bare W(110) surface, trimethylaluminium adsorbed on a full inhibitor layer of acetic acid (bound by AcOH → C2H3O2* + ½ H2; 7.4 per nm²), less one molecule per cell,, supercell area of 1.48 nm²
functional: r²SCAN+rVV10
remark: a better pose may have been missed; the inhibitors move aside, over an unknown barrier
closest C···W contact, C of the molecule to W of the surface: 2.67 Å
d_min(Al_molecule–O_inhibitor): 1.94 Å
height of the precursor Al atom above the topmost heavy atom of the undisturbed layer: -0.3 Å
Bader charge of the adsorbate: 0.10 e